Simulation summary

Within r2SCAN+rVV10, polar orthorhombic (Pca21) ZrO2 with Lu on 12.5% of the cation sites and compensating vacancies on 3.12% of the O sites (stress-free, one quasi-random Zr28Lu4O62 cell, uniform polarization reversal through the tetragonal structure) is found to have a mean anion displacement relative to the cations of 0.409 Å and an anion effective charge Z_eff averaged over its displacement of -2.00 e. Hf0.5Zr0.5O2:La (Pca2₁, 6.25% cation-site substitution, 1.56% of O sites vacant for charge balance) (uniform switching through the tetragonal structure, (111) film, ε_biax = -2%, one quasirandom Hf15Zr15La2O63 cell) was studied in r2SCAN+rVV10, where its mean anion displacement relative to the cations equals 0.529 Å and its anion effective charge Z_eff averaged over its displacement equals -1.97 e. Within r2SCAN+rVV10, polar orthorhombic (Pca21) Hf0.5Zr0.5O2 with Ce on 6.25% of the cation sites ((111) film at -1% biaxial strain, one quasi-random Hf15Zr15Ce2O64 cell, uniform polarization reversal through the tetragonal structure) is found to have a mean anion displacement relative to the cations of 0.576 Å and an anion effective charge Z_eff averaged over its displacement of -1.96 e. Within r2SCAN+rVV10, wurtzite AlN with Li on 4.17% of the cation sites and V on 4.17% of the cation sites (stress-free, one quasi-random Al44Li2V2N48 cell, uniform polarization reversal through the layered hexagonal structure) is found to have a mean anion displacement relative to the cations of 1.165 Å and an anion effective charge Z_eff averaged over its displacement of -2.99 e. polar orthorhombic (Pca21) ZrO2 with Lu on 6.25% of the cation sites and Nb on 6.25% of the cation sites (stress-free, one SQS (Zr28Lu2Nb2O64), homogeneous switching, polar layers become spacers and spacers become polar) was studied in r2SCAN+rVV10, where its mean anion displacement relative to the cations equals 0.574 Å and its anion effective charge Z_eff averaged over its displacement equals -1.98 e. Within r2SCAN+rVV10, polar orthorhombic HfO2 containing Si on 3.12% of cation sites and uncompensated V_O on 1.56% of O sites (unstressed, one Hf31SiO63 SQS, uniform polarization inversion, SA-type oxygen displacement across the cation planes, Pbcm structure on the path) is found to have a mean anion displacement relative to the cations of 0.727 Å and an anion effective charge Z_eff averaged over its displacement of -2.09 e. Within r2SCAN+rVV10, cation–anion codoped Pca2₁ HfO2 (V on 6.25% of cation sites, N on 3.12% of anion sites) (unstressed, one Hf30V2O62N2 SQS, uniform polarization inversion, SA-type oxygen displacement across the cation planes, Pbcm structure on the path) is found to have a mean anion displacement relative to the cations of 0.717 Å and an anion effective charge Z_eff averaged over its displacement of -2.06 e. polar orthorhombic (Pca21) ZrO2 with Sn on 3.12% of the cation sites and uncompensated vacancies on 1.56% of the O sites (stress-free, one quasi-random Zr31SnO63 cell, uniform polarization reversal with oxygen crossing the cation planes, through Pbcm) was studied in r2SCAN+rVV10, where its mean anion displacement relative to the cations equals 0.691 Å and its anion effective charge Z_eff averaged over its displacement equals -2.06 e.